DFT results

At the WC level, w-boron nitride(112̄0) surface (t_film = 6.4 Å) shows an electron affinity χ of 3.0 eV. Experiment gives BN (cubic, F-43m) an electron affinity of -0.3 eV.
According to MS2, a sheet of HfSSe (space group P2/m) (2 layers) has an electron affinity χ of 5.3 eV.
According to HSE06@PBE, rocksalt yttrium nitride(001) surface (space group #225) (t_film = 7.4 Å) has an electron affinity χ of 2.4 eV.
According to DFT-PBE, ordered Ga₀.₅Al₀.₅As₀.₅Sb₀.₅(112̄0) surface (space group #156) (t_film = 6.2 Å) has an electron affinity χ of 4.6 eV.
According to hybrid DFT (HSE06), ordered Sn₀.₅Si₀.₅O₂(110) surface (space group #20) (t_film = 15.3 Å) has an electron affinity χ of 5.3 eV.
According to DFT (LDA), ordered In₀.₄Ga₀.₆P(112̄0) surface (space group #160) (t_film = 4.0 Å) has an electron affinity χ of 3.9 eV.
According to PBE+D3, a sheet of α-SnO (space group P4/nmm) (2 layers) has an electron affinity χ of 3.5 eV. Measurements on SnO (P4/nmm) find an electron affinity of 3.8 eV (printed film about 4 nm thick, UPS).
At the HSE06@PBE level, a two-dimensional structure of ZnPS₃ (space group #12) (number of layers: 1) shows an electron affinity χ of 3.4 eV.
At the DFT-PBEsol level, a two-dimensional structure of MoTe₄Br shows an electron affinity χ of 4.1 eV.
According to PBE+D3(BJ), a two-dimensional structure of bismuth telluride (Bi₂Te₃) (space group #166) (2-layer) has an electron affinity χ of 4.4 eV. Measurements on Bi2Te3 (R-3m) find an electron affinity of 5.2 eV.
At the r2SCAN+D4 level, a two-dimensional structure of Bi₅SbTe₉ (space group #8) (number of layers: 1) shows an electron affinity χ of 4.3 eV.
At the DFT-PBEsol level, a (100) slab of lanthanum copper oxyselenide (LaCuOSe) (space group #129) (t_film = 6.0 Å) shows an electron affinity χ of 2.3 eV.
At the DFT (r2SCAN) level, a two-dimensional structure of SnPt₂S₂Te₃Se (remark: doubtful) shows an electron affinity χ of 4.2 eV.
At the PBE+D3(BJ) level, a sheet of BiSbSTe2 (space group R3m) (1 layer) (remark: doubtful) shows an electron affinity χ of 4.3 eV.
At the DFT (r2SCAN) level, the (11-20) surface of Sn2Si3C4Ge (space group P3m1) (6.9 Å film) shows an electron affinity χ of 4.4 eV.
According to DFT-PBEsol, ferroelectric lithium niobate(112̄0) surface (t_film = 10.3 Å) has an electron affinity χ of 3.9 eV. Experimentally, LiNbO3 (R3c) has an electron affinity of 1.5 eV.